We ran r2SCAN on the Hᵢ defect in HfMgN₄Zr₂ [No. 139] and found that its E_bind (single H interstitial) is -1.54 eV, its volume change on inserting one H atom is 3.5 Å^3 and its net spin moment change of the simulation cell after inserting one hydrogen atom is 0.00 μB.

We ran r2SCAN+rVV10 on the (11-20) face of Ca₃CdMgSb₂Te₂ [No. 160] and found that its surface energy per unit area is 0.8 J/m².